DFT results

CaGdO$_2$ (calcium gadolinium oxide) [R$\bar{3}$m], (10$\bar{1}$4) facet; r²SCAN; surface energy 0.78 J/m^2
Sm$_2$TlH$_2$ (samarium thallium hydride) [I4/mmm], (102) facet; r²SCAN; surface energy 1.09 J/m^2
Zr-Au-In compound Zr$_4$AuIn$_3$ [P4/mmm], (110) facet; r²SCAN+rVV10; surface energy 1.61 J/m^2
W$_2$CoB$_2$ (tungsten cobalt boride) [Immm], (010) facet, nonmagnetic calculation; r²SCAN; surface energy 3.51 J/m^2
Fe$_7$Ge$_3$ (iron germanide) [C2/m], (100) facet; r²SCAN; surface energy 1.39 J/m^2
Ca-Zn compound CaZn$_5$ [P6/mmm], (11$\bar{2}$0) facet; r²SCAN; surface energy 1.10 J/m^2
Sc$_3$TiO$_6$ (scandium titanium oxide) [R$\bar{3}$], (10$\bar{1}$0) facet; r²SCAN (remark: may be polar); surface energy 1.50 J/m^2
RbHfF$_5$ (rubidium hafnium fluoride) [Cmce], (100) facet; r²SCAN; surface energy 0.22 J/m^2